First-principles data

| Crystal | Symmetry | System | Method | Remark | Result |
|---|---|---|---|---|---|
| ZrN (zirconium nitride) | Fm-3m, cubic | in shear on (111) along [11-2], other stresses relaxed | r²SCAN | - | minimum acoustic wave modulus ρv_min² (21% shear strain) 69.7 GPa; minimum acoustic wave modulus ρv_min² (24.5% shear strain) 47.6 GPa |
| GaN (gallium nitride) | P6_3mc, hexagonal | wurtzite structure, in biaxial tension in (0001), equal strains in the plane, free along its normal | r²SCAN | - | lowest Christoffel eigenvalue ρv² over all propagation directions (14% biaxial strain) 27.7 GPa |
| Mo | Im-3m | in biaxial tension in (110), equal strains in the plane, free along its normal | r²SCAN | - | lowest Christoffel eigenvalue ρv² over all propagation directions (8% biaxial strain) 31.1 GPa |
| TaN (tantalum nitride) | P-6m2, hexagonal | WC-type structure, in tension along [0001], other stresses relaxed | r²SCAN | past the first instability in r2SCAN | minimum eigenvalue of the acoustic tensor at 17.5% tensile strain 43.0 GPa; minimum eigenvalue of the acoustic tensor at 27.5% tensile strain -44.0 GPa |
| Cu | Fm-3m, cubic | in compression along [110], other stresses relaxed | r²SCAN | - | ρv² of the softest acoustic phonon as q → 0 (compressive strain ε = 4%) 11.3 GPa; ρv² of the softest acoustic phonon as q → 0 (compressive strain ε = 6%) 1.1 GPa |
| MgO (magnesium oxide) | Fm-3m, cubic | in tension along [110], other stresses relaxed | r²SCAN | past the first instability in r2SCAN | minimum eigenvalue of the acoustic tensor at 17.5% tensile strain -1.7 GPa; minimum eigenvalue of the acoustic tensor at 20% tensile strain -10.6 GPa; minimum eigenvalue of the acoustic tensor at 22.5% tensile strain -18.1 GPa |
| AlN (aluminum nitride) | P6_3mc, hexagonal | wurtzite structure, under a constant hydrostatic tension of 2 GPa, in tension along [0001], other stresses relaxed, stress and strain counted from the hydrostatic state | r²SCAN | - | minimum eigenvalue of the acoustic tensor at 15% tensile strain 16.6 GPa |
| MoSi2 (molybdenum silicide) | I4/mmm, tetragonal | C11b structure, in hydrostatic tension | r²SCAN | - | ρv² of the softest acoustic branch in the long-wave limit (mean linear strain ε = 10%) 68.0 GPa |
| GaAs (gallium arsenide) | F-43m, cubic | under a constant hydrostatic tension of 2 GPa, in tension along [111], other stresses relaxed, stress and strain counted from the hydrostatic state | r²SCAN | - | minimum eigenvalue of the acoustic tensor at 12.5% tensile strain 18.8 GPa |
| intermetallic RuAl | Pm-3m, cubic | in biaxial tension in (100), equal strains in the plane, free along its normal | r²SCAN | run without spin, though a magnetic state lies lower at the highest stress; past the first instability in r2SCAN | lowest Christoffel eigenvalue ρv² over all propagation directions (12% biaxial strain) 40.0 GPa; lowest Christoffel eigenvalue ρv² over all propagation directions (14% biaxial strain) 31.2 GPa |
| TiN (titanium nitride) | Fm-3m, cubic | in tension along [210], other stresses relaxed | r²SCAN | past the first instability in r2SCAN | minimum eigenvalue of the acoustic tensor at 12.5% tensile strain 50.0 GPa |
| C | Fd-3m | in uniaxial strain normal to (110), lateral lattice held | r²SCAN | past the first instability in r2SCAN | minimum eigenvalue of the acoustic tensor at 21% tensile strain -108.5 GPa |
| W | Im-3m, cubic | under a constant hydrostatic pressure of 8 GPa, in shear on (112) along [-1-11], other stresses relaxed, stress and strain counted from the hydrostatic state | r²SCAN | - | minimum acoustic wave modulus ρv_min² (17.5% shear strain) 4.8 GPa |
| SiC | F-43m | in tension along [110], other stresses relaxed | r²SCAN | - | minimum eigenvalue of the acoustic tensor at 22.5% tensile strain 22.0 GPa |
| Ir | Fm-3m, cubic | in tension along [211], other stresses relaxed | r²SCAN | past the first instability in r2SCAN | minimum eigenvalue of the acoustic tensor at 7.5% tensile strain 106.4 GPa; minimum eigenvalue of the acoustic tensor at 12.5% tensile strain 8.9 GPa |
| WSi2 (tungsten silicide) | I4/mmm, tetragonal | C11b structure, in uniaxial strain normal to (001), lateral lattice held | r²SCAN | - | minimum eigenvalue of the acoustic tensor at 6% tensile strain 146.4 GPa; minimum eigenvalue of the acoustic tensor at 9% tensile strain 110.4 GPa |
| InP (indium phosphide) | F-43m, cubic | in biaxial tension in (110), equal strains in the plane, free along its normal | r²SCAN | - | lowest Christoffel eigenvalue ρv² over all propagation directions (14% biaxial strain) 8.3 GPa |
| Ru | P6_3/mmc, hexagonal | under a constant hydrostatic pressure of 8 GPa, in tension along [2-1-10], other stresses relaxed, stress and strain counted from the hydrostatic state | r²SCAN | - | minimum eigenvalue of the acoustic tensor at 10% tensile strain 68.2 GPa |
| CaF2 (calcium fluoride) | Fm-3m, cubic | fluorite-type structure, in tension along [111], other stresses relaxed | r²SCAN | - | minimum eigenvalue of the acoustic tensor at 7.5% tensile strain 23.1 GPa; minimum eigenvalue of the acoustic tensor at 10% tensile strain 16.9 GPa |
| TiSi2 (titanium silicide) | Fddd, orthorhombic | C54 structure, axes b < a < c, in uniaxial strain normal to (001), lateral lattice held | r²SCAN | - | minimum eigenvalue of the acoustic tensor at 6% tensile strain 49.6 GPa; minimum eigenvalue of the acoustic tensor at 9% tensile strain 13.7 GPa |
| Al | Fm-3m, cubic | in tension along [110], other stresses relaxed | r²SCAN | - | minimum eigenvalue of the acoustic tensor at 10% tensile strain 4.3 GPa |
| LiNbO3 (lithium niobium oxide) | R3c, rhombohedral | LiNbO3-type structure, in shear on (0001) along [-1100], other stresses relaxed | r²SCAN | - | minimum acoustic wave modulus ρv_min² (17.5% shear strain) 5.7 GPa |
| Ge | Fd-3m, cubic | in shear on (110) along [001], other stresses relaxed | r²SCAN | - | minimum acoustic wave modulus ρv_min² (24.5% shear strain) 11.8 GPa |
| Ta | Im-3m, cubic | in shear on (112) along [11-1], other stresses relaxed | r²SCAN | - | minimum acoustic wave modulus ρv_min² (8.8% shear strain) 26.2 GPa |